First-principles data

Crystal  Space group  System  Functional  Remark  Result
monoclinic Ga2AlTl3S3Se3  No. 8  -  PET-MAD-S 1.6+D3(BJ) (machine-learned potential)  -  isotropic shear modulus μ (Hill approximation) 17.94 GPa; polycrystalline Young's modulus (Hill) 45.26 GPa; VRH Poisson's ratio 0.262
CuAu-type Ga0.5In0.5P  -  -  GFN1-xTB (tight binding)  -  cell volume per atom 24.1 Å^3/atom
tetragonal ZnBa2H6  No. 139  -  PET-MAD-S 1.6 (machine-learned potential)  -  softest optical mode frequency at q = 0 (negative if unstable) -385.2 cm^-1
Pt3TeSSe4  -  2D sheet, uniaxial strain εxx = +1.6%, x ∥ shortest lattice vector  PBE  doubtful  ionization potential 5.82 eV
orthorhombic Ti2NbHfO8  No. 47  -  r²SCAN  -  cell volume per atom 11.3 Å^3/atom
CdI2-type vanadium dichloride  -  -  LDA  not the ground state  cell volume per atom 19.4 Å^3/atom
theta-aluminium oxide  -  biaxial ε∥ = -3%, (001) plane  PBEsol  doubtful  E_strain 19.38 meV/atom
orthorhombic AlCuCoW  No. 25  -  SCAN  doubtful: it includes the strain energy of another functional's geometry  formation energy per atom 0.05 eV per atom